Zr4RhGa (I422, tetragonal), neutral Rh vacancy, 24-atom simulation cell, with respect to the elemental phases by HSE (remark: doubtful: it includes the strain energy of another functional's geometry) => formation energy 2.82 eV
ordered Ga0.5Al0.5Se0.5S0.5 (P3m1, trigonal), neutral S-on-Se antisite, 36-atom simulation cell, with respect to the elemental phases by r2SCAN+D3(BJ)+SOC (remark: doubtful: it includes the strain energy of another functional's geometry) => formation energy -0.36 eV
Ga4Al3As7 (R3), neutral Ga-on-As antisite (next to 2 Al and 2 Ga), 56-atom cell, from the pure elements by PBEsol+D3 (remark: doubtful: it includes the strain energy of another functional's geometry) => formation energy 2.54 eV
RhCu2Al4 (Cmmm, orthorhombic), neutral Al vacancy (12-fold site), 42-atom simulation cell, with respect to the elemental phases by MACE-MPA-0 (machine-learned potential) => formation energy 1.81 eV